bare TiN(100) versus amorphous HfO2 with 6.7 OH per nm², initial uptake of tetrakis(dimethylamido)hafnium after the inhibitor butanal (100 Pa; a full layer wherever it stays), 10 Pa precursor partial pressure
functional: transition-state theory on optB88-vdW//r2SCAN+rVV10 (no better than guessing on published processes)
remark: r2SCAN+rVV10 missed its lab check on sticking probabilities; first steps on ideal surfaces, not a film's selectivity; one patch of a glass that a learned potential made; this approach missed its lab check on selectivity; uptake on HfO2 is rough; uptake on TiN(100) may be too low
orders of magnitude in uptake-rate ratio, TiN(100) over HfO2, at 150 °C: -45.7
orders of magnitude in uptake-rate ratio, TiN(100) over HfO2, at 250 °C: -39.2
orders of magnitude in uptake-rate ratio, TiN(100) over HfO2, at 350 °C: -34.7